DFT results

ZrO2 (zirconium oxide), diffusion of the Ti_Zr-V_Zr complex, monoclinic, charge state -4
functional: HSE06
remark: this method missed its lab check
migration barrier (along [0 0 1]): 2.29 eV

olivine-type SnCa2S4, (010) face, top layer a half-occupied layer of Ca, then S
functional: r2SCAN+rVV10
mean surface energy: 0.73 J/m²
filled surface states above valence top: 0.89 eV
mean tensile surface stress averaged over directions: 0.3 N/m